Simulation summary

According to r²SCAN, GaPdRh2 (#139) has a bulk resistivity × MFP, basal plane of 7.900 10⁻¹⁶ Ω m² and a ρλ along the c-axis of 11.70 10⁻¹⁶ Ω m².

According to HSE12s, AgAlZr (#38) has a density of states within about 0.4 eV of the Fermi energy of 0.526 states/eV per atom.

According to PBEsol, F3LiNa2O3W (#146) has a Voigt–Reuss–Hill shear modulus of 25.58 GPa, an E_Hill of 65.54 GPa, a C11 of 88.53 GPa, a C12 of 31.41 GPa, a C13 of 30.92 GPa and a C33 of 85.79 GPa.

At the r²SCAN level, ordered In0.5Al0.5P (#115) (+3% (001) biaxial strain, out-of-plane dimension fixed) shows a mean NN distance of 2.475 Å, a shortest In–X distance (X in the first shell) of 2.584 Å and a longest In–X distance (X = first-shell neighbor) of 2.584 Å.

At the rev-vdW-DF2 level, Pd2AuCu (P4/mmm) shows a density of states within about 0.2 eV of the Fermi energy of 0.805 states/eV per atom and an average Fermi velocity of 3.931 10⁵ m/s.

According to PBEsol, Pb3SeTe4Zn2 (#160) has a V/N of 35.2 Å³/atom.

At the PBEsol level, Cs2GeMgTe4 (#121) shows a heat of formation of -0.70 eV per atom.

According to SOGGA, CsFH2Sr (#123) (lattice parameters set to CsCaH2F values) has a lowest zone-center optical phonon frequency (negative if imaginary) of -78.07 cm-1, an average high-frequency dielectric constant of 3.408, a directionally averaged long-wavelength refractive index of 1.846 and a birefringence (ne − no) of 0.005.